Calculated properties

As measured, Si (Fd-3m) has a defect level above the valence band of 0.31 eV (for Zn, first acceptor state) and a defect level below the conduction band of 0.55 eV (for Zn, acceptor, upper of two levels). At the r2SCAN level, Zn on Si's site in diamond cubic Si (space group Fd-3m) (net spin 2 μB at charge 0 and 1 μB at charge -1) (remark: the spin is unsure; this method missed its lab check) shows a transition level above valence band (0/-1) of 0.20 eV and a transition level below conduction band (0/-1) of 0.57 eV.
According to DD-RSH-CAM, Rh on Ti's site in tetragonal BaTiO3 (space group P4mm) (remark: the perfect host is probably unstable at 0 K; less sure for a partly filled d or f shell; a charge may not be stable) has a transition level above valence band (+1/0) of 1.35 eV, a transition level below conduction band (+1/0) of 3.00 eV, a transition level above valence band (0/-1) of 1.38 eV and a transition level below conduction band (0/-1) of 2.97 eV.
According to HSE06, O_Te–V_Te complex with both defects in the same Te plane of free-standing monolayer 2H-MoTe2 (remark: such values missed their lab check) has a transition level above valence band (+1/0) of -0.09 eV, a transition level below conduction band (+1/0) of 1.66 eV, a transition level relative to the vacuum level (+1/0) of -5.30 eV, a transition level above valence band (0/-1) of 0.93 eV, a transition level below conduction band (0/-1) of 0.64 eV and a transition level relative to the vacuum level (0/-1) of -4.29 eV.
At the r2SCAN level, a Te dopant on an O site in m-HfO2 (at the O site with 4 Hf neighbors (average distance 2.20 Å), spin moment 1 μB in the +3 charge state and 0 μB in the +2 charge state, with the +2 charge state in a metastable structure) (remark: it has rearranged away from the named sites; one charge is never the lowest (negative U); this method missed its lab check) shows a transition level above valence band (+3/+2) of 1.66 eV and a transition level below conduction band (+3/+2) of 2.93 eV.
At the HSE06 level, the O–Al complex (O_{i}–Al_{Ga}) in beta-Ga2O3 (space group C2/m) (charge-state-specific ground-state geometry) (remark: not checked against measurements) shows a transition level above valence band (0/-2) of 3.26 eV, a pressure coefficient of the transition level's height above the valence band (0/-2) of 4 meV/GPa and a pressure coefficient of the transition level's depth below the conduction band (0/-2) of 42 meV/GPa.
According to r²SCAN+rVV10, substrate-free 1L 2H-MoSe2 containing an intralayer Si interstitial (remark: the same atoms are lower as another defect; such values missed their lab check) has a transition level above valence band (+1/0) of -0.16 eV, a transition level below conduction band (+1/0) of 1.73 eV, a transition level relative to the vacuum level (+1/0) of -5.74 eV, a transition level above valence band (0/-1) of 1.90 eV, a transition level below conduction band (0/-1) of -0.33 eV and a transition level relative to the vacuum level (0/-1) of -3.68 eV.
At the G₀W₀@r²SCAN + r²SCAN relaxation energies level, As at an interstitial site in c-BN (remark: a lower state may be missing; not converged with the cell's size; an unsure finite-size correction; the host's gap may be too narrow; the guest may have taken a host atom's site; a doubtful quasiparticle; not checked against measurements) shows a transition level above valence band (+3/+1) of 1.91 eV.
At the rev-vdW-DF2 level, O_S–V_S complex with both defects in the same S plane of free-standing monolayer 2H-MoS2 (remark: such values missed their lab check) shows a transition level above valence band (+1/0) of -0.25 eV, a transition level below conduction band (+1/0) of 1.98 eV, a transition level relative to the vacuum level (+1/0) of -6.41 eV, a transition level above valence band (0/-1) of 1.61 eV, a transition level below conduction band (0/-1) of 0.12 eV and a transition level relative to the vacuum level (0/-1) of -4.55 eV.
According to DD-RSH-CAM + a hydrogenic model with r²SCAN's band mass, Gd on W's site in 2H-WS2 (space group P63/mmc) (remark: the carriers may be the host's own; not converged with the cell's size; this method missed its lab check; 4f levels left out) has a transition level above valence band (0/-1) of 0.09 eV and a transition level below conduction band (0/-1) of 1.53 eV.
At the r2SCAN level, the vacancy–C complex (V_{Si}–C_{Si}) in zinc-blende Si0.5Ge0.5 (chemically ordered alloy, total spin moment of 1 μ_B in the -1 charge state and 0 μ_B in the -2 charge state) (remark: the spin is unsure; the same atoms are lower as another defect; this method missed its lab check) shows a transition level above valence band (-1/-2) of 0.54 eV and a transition level below conduction band (-1/-2) of 0.23 eV.
At the r²SCAN+rVV10 with HSE06 band edges level, Ti on Ge's site in alpha-GeSe (space group Pnma) (remark: less sure for a partly filled d or f shell; a charge may not be stable; this method missed its lab check) shows a transition level above valence band (+2/+1) of 0.18 eV, a transition level below conduction band (+2/+1) of 1.17 eV, a transition level above valence band (0/-1) of 1.17 eV, a transition level below conduction band (0/-1) of 0.19 eV, a transition level above valence band (-1/-2) of 1.24 eV and a transition level below conduction band (-1/-2) of 0.11 eV.
At the HSE06 level, N_S in free-standing monolayer Janus 2H-MoSSe (remark: a charge is only barely stable; such values missed their lab check) shows a transition level above valence band (+1/0) of 0.06 eV, a transition level below conduction band (+1/0) of 2.05 eV and a transition level relative to the vacuum level (+1/0) of -6.01 eV.
At the HSE06 + a hydrogenic model with r²SCAN's band mass level, interstitial Ta in cubic SrTiO3 (space group Pm-3m) (remark: a lower state may be missing; spin-orbit coupling matters here, and is left out; less sure for a partly filled d or f shell; an unsure finite-size correction; the host's gap is unsure; this method missed its lab check) shows a transition level above valence band (+5/+4) of 3.31 eV and a transition level below conduction band (+5/+4) of 0.03 eV.
According to DD-RSH-CAM, F at an interstitial site in cubic BAs (remark: a lower state may be missing; this method missed its lab check) has a transition level above valence band (+1/0) of 0.75 eV, a transition level below conduction band (+1/0) of 1.04 eV, a transition level above valence band (0/-1) of 1.07 eV and a transition level below conduction band (0/-1) of 0.73 eV.
According to HSE06, Mg_Ga in free-standing monolayer GaSe (remark: such values missed their lab check) has a transition level above valence band (+1/0) of 0.53 eV, a transition level below conduction band (+1/0) of 2.31 eV, a transition level relative to the vacuum level (+1/0) of -5.78 eV, a transition level above valence band (0/-1) of 1.15 eV, a transition level below conduction band (0/-1) of 1.70 eV and a transition level relative to the vacuum level (0/-1) of -5.17 eV.
At the DD-RSH-CAM level, a Sn dopant on a Ti site in anatase TiO2 (remark: a charge may not be stable) shows a transition level above valence band (+1/0) of 1.33 eV and a transition level below conduction band (+1/0) of 3.33 eV.
At the r2SCAN level, an Cu atom inserted into amorphous Si3N4 (averaged over cells with only the lowest-energy site of each counted) (remark: not checked against measurements; a learned potential made the glass; the guest binds to a flaw of the glass in some cells; inside a band) shows a transition level above valence band (+2/+1) of -0.09 eV.
According to DD-RSH-CAM, a C dopant on a Mg site in periclase (MgO) (remark: the host's gap may be too wide) has a transition level above valence band (-2/-3) of 8.05 eV and a transition level below conduction band (-2/-3) of 0.48 eV.
At the r²SCAN+rVV10 + spin-orbit coupling level, In substitutional at the W site of freestanding single-layer 2H-WSe2 (remark: such values missed their lab check) shows a transition level above valence band (+1/0) of -0.21 eV, a transition level below conduction band (+1/0) of 1.63 eV, a transition level relative to the vacuum level (+1/0) of -5.30 eV, a transition level above valence band (0/-1) of 0.78 eV, a transition level below conduction band (0/-1) of 0.64 eV and a transition level relative to the vacuum level (0/-1) of -4.31 eV.
At the HSE06 level, Ni adatom on freestanding monolayer 1T-HfSe2 (remark: such values missed their lab check) shows a transition level above valence band (0/-1) of 1.41 eV, a transition level below conduction band (0/-1) of -0.05 eV, a transition level relative to the vacuum level (0/-1) of -4.73 eV, a transition level above valence band (-1/-2) of 1.77 eV, a transition level below conduction band (-1/-2) of -0.40 eV and a transition level relative to the vacuum level (-1/-2) of -4.37 eV.
According to DD-r²SCAN, a N dopant on an O site in theta-Al2O3 (charge-state-specific ground-state geometry) (remark: its two charges lie on unlike sites or axes; not checked against measurements) has a transition level above valence band (0/-1) of 3.97 eV, a pressure coefficient of the transition level's height above the valence band (0/-1) of 6 meV/GPa and a pressure coefficient of the transition level's depth below the conduction band (0/-1) of 39 meV/GPa.
According to G₀W₀@r²SCAN + r²SCAN relaxation energies, interstitial Ar in ZrO2 (space group Pca21) (remark: the carriers may be the host's own; a lower state may be missing; a charge may not be stable; the host's gap may be too narrow; the carriers probably lie mostly on the host's atoms; not converged with the cell's size; not checked against measurements) has a transition level above valence band (0/-1) of 4.86 eV and a transition level above valence band (-1/-2) of 4.79 eV.
According to HSE06, an Os dopant on a Si site in beta-Si3N4 (charge-state-specific ground-state geometry) (remark: not checked against measurements) has a transition level above valence band (0/-1) of 3.44 eV, a pressure coefficient of the transition level's height above the valence band (0/-1) of 6 meV/GPa and a pressure coefficient of the transition level's depth below the conduction band (0/-1) of 8 meV/GPa.
At the HSE06 level, Si at an interstitial site in ZnInGaO4 (zinc indium gallium oxide) (space group R3m) (remark: a lower state may be missing; the guest may have taken a host atom's site; a less sure level; the host's gap may be too narrow; this method missed its lab check) shows a transition level above valence band (+3/+2) of 2.91 eV and a transition level below conduction band (+3/+2) of 0.13 eV.